Calculated properties

2H-SiGe(10-10) slab, 13.6 Å film, hydrogen-capped by HSE06@PBE -> electron affinity 3.3 eV
VPd3Ni2Ge3 (vanadium palladium nickel germanide) in #38 by GGA-PBEsol -> volume 14 Å³ per atom
PtPdTe2Se2 in Pm by PBE+D3(BJ) -> formation energy -0.4 eV per atom
Mg5ZnO6 (magnesium zinc oxide) in #157, (10-10)-oriented surface, 14.9 Å film by GGA-PBE -> electron affinity 2.8 eV